compound  space group  case  functional  remark  result
Pb₂SrS₃  P-3m1  using the Ba₂SrS₃ cell parameters  B1WC  -  calculated smallest direct gap 1.956 eV
MgScCu₂  P4/mmm  -  PET-OMat-S (machine-learned potential)  -  elastic constant C44 44.82 GPa; Poisson's ratio (Hill average) 0.289; longitudinal speed of sound in a polycrystal 4.908 km/s; transverse speed of sound in a polycrystal 2.675 km/s; elastic Debye temperature 348.4 K
Be₂TeO  Cmmm  -  r²SCAN  doubtful: the cell and its end members may not have kept one structure  energy of mixing from BeO and BeTe in the P42/mnm structure 446.3 meV/atom
A15 trivanadium silicide  Pm-3n  ε_[110] = -2%, uniaxial  r²SCAN  without LO-TO splitting  top optical phonon 369 cm-1